DFT results

compound	space group	case	method	result
SnGeO₄	Pnc2, orthorhombic	biaxially strained by -1.5% in the (001) plane	rigid-ion Morse (force field)	energy relative to the unstrained cell 7.070 meV/atom; mean in-plane stress, positive in tension -7.177 GPa
Ga₃AlP₂Sb₂	P3m1, trigonal	-	PET-MAD-S 1.6 (machine-learned potential)	volume 24.5 Å³ per atom
HfZrTiN₃	P3m1, trigonal	-	SevenNet-0 (machine-learned potential)	shear modulus (Hill average) 106.7 GPa; Young's modulus (Hill average) 282.8 GPa; elastic constant C11 410.9 GPa; elastic constant C12 195.3 GPa; elastic constant C13 217.9 GPa; elastic constant C33 347.7 GPa
BaSrTi₂O₆	Fm3̄m, cubic	-	DFT-PBEsol	formation energy -3.24 eV per atom